Calculated properties

Task: estimate the PBE0-D3(BJ)//ωB97X-D3(BJ) result for the gas-phase oxidative addition Pt(CH3)2(cod) + H2 → PtH2(CH3)2(cod) (cod: 1,5-cyclooctadiene) (remark: the same calculation in ωB97M-V missed its lab check on transition metals' reaction enthalpies; the path may end in a higher isomer of the product).
Answer: Δ<sub>r</sub>H(298 K) 58.6 kJ/mol